First-principles data

| Compound | Symmetry | System | Method | Remark | Result |
|---|---|---|---|---|---|
| Cs2PdBr2F4 | #139 | - | r2SCAN+rVV10 shifted to the HSE06 gap | - | onset of direct absorption at 10 per μm 2.07 eV; efficiency of an ideal solar cell 0.5 μm thick by direct absorption 20.6 % |
| NaLiMnSe3 | #11 | - | DFT-r2SCAN | - | volume 20.8 Å³/atom |
| Ac2TeS2 | #164 | - | r2SCAN+rVV10 | - | calculated least direct gap 2.88 eV; calculated band gap with spin-orbit coupling 2.50 eV |
| Pd9SnSb2 | P4/mmm | 119Sn Mössbauer spectrum | DFT-r2SCAN | - | isomer shift against CaSnO3 or SnO2 (Sn) 1.67 mm/s; quadrupole splitting (Sn) 0.08 mm/s; field gradient Vzz (Sn) -1.00 ×10²¹ V/m²; field gradient's asymmetry (Sn) 0.00 |
| Ca2ZrIr3 | #194 | - | DFT-r2SCAN | - | absorption of a small sphere in water (400 to 700 nm) 16 μm²/μm³; absorption of a small sphere in water (700 to 1350 nm) 5.0 μm²/μm³ |
| Ba2Au6InGe | #12 | - | DFT-r2SCAN | - | width of hyperbolic range 0.00 eV; mean interband ε2 from 800 to 2500 nm 41 |
| Ru2AlGe | P4/mmm | - | DFT-r2SCAN | - | electrons per atom (filled shells, Ru 4d) 7.6; band centre from the Fermi level (filled shells, Ru 4d) -2.39 eV; electrons per atom (filled shells, Al 3p) 1.9; band centre from the Fermi level (filled shells, Al 3p) -4.20 eV; electrons per atom (filled shells, Ge 4s) 1.2; band centre from the Fermi level (filled shells, Ge 4s) -10.03 eV |
| CuZrTiS4 | #74 | - | DFT-r2SCAN | - | shear modulus 37.2 GPa; Young's modulus 98.4 GPa; Poisson ratio 0.32; density 4.13 g/cm³; hydrostatic bulk modulus 91.3 GPa; universal anisotropy index 0.09 |
| V3O4F2 | P1 | - | r2SCAN+U | - | nearest neighbours (V–O) 1.80 Å; nearest neighbours (V–F) 2.02 Å |
| La2FeGa6 | Fm-3m | - | DFT-r2SCAN | - | mean Bader basin volume (La) 22.1 Å³; mean Bader basin volume (Fe) 15.3 Å³; mean Bader basin volume (Ga) 20.2 Å³ |
| NaAmS2 | R-3m | - | DFT-r2SCAN | - | magnetisation 0.74 T; spin polarisation at Fermi level 100 % |
| CuAuTe2Se2 | #13 | - | DFT-r2SCAN | - | field gradient Vzz (Se) -34.3 ×10²¹ V/m²; field gradient's asymmetry (Se) 0.55 |
| Zr2PtBe2 | #127 | - | DFT-r2SCAN | - | interband ε2 (3 eV) 11; interband ε2 (5 eV) 10 |
| SrYIn2 | #123 | - | DFT-r2SCAN | - | states at the Fermi level per eV per atom of its element (Sr 4d) 0.39; states at the Fermi level per eV per atom of its element (Y 4d) 0.92; states at the Fermi level per eV per atom of its element (In 5s) 0.047; states at the Fermi level per eV per atom of its element (In 5p) 0.40 |
| ScW4O12 | C2/m | - | r2SCAN+U | - | states at the Fermi level 0.099 per eV per atom |
| K2NaPaSe4 | #10 | - | DFT-HSE06 | - | calculated band gap 2.32 eV |
| RbTlF4 | #57 | - | DFT-r2SCAN | - | volume 18.1 Å³/atom |
| HfZrNb2Ge2 | I4mm | - | DFT-r2SCAN | - | formation energy -0.73 eV/atom |
| K4NdAc3S8 | R-3m | - | r2SCAN+rVV10 | - | formation energy -2.18 eV/atom |
| Pb2CoPuO8 | P2/m | - | DFT-r2SCAN | - | electron mass (at 3° from [10−1]) 0.57 m_e; electron mass (along b) 0.98 m_e; electron mass (at 2° from [101]) 1.8 m_e |
| Ta10Ga6N | P-31m | - | DFT-r2SCAN | - | resistivity times mean free path along worst axis 52.4 ×10⁻¹⁶ Ω m² |
| Na3Tl3PuBr8 | #166 | - | r2SCAN+U | - | magnetic moment 0.00 μB/atom |
| La2IrAgZn | #11 | Mössbauer signal from 193Ir nuclei | DFT-r2SCAN | - | isomer shift against Ir metal (Ir) 2.30 mm/s |
| Co2AuGe4 | #166 | - | DFT-r2SCAN | metallic, and in good metals electrons carry most of the heat | bulk over shear modulus 2.87; longitudinal sound speed 4.59 km/s; transverse sound speed 2.24 km/s; mean sound speed 2.52 km/s; Debye temperature 301 K; minimum lattice thermal conductivity 0.82 W/(m K) |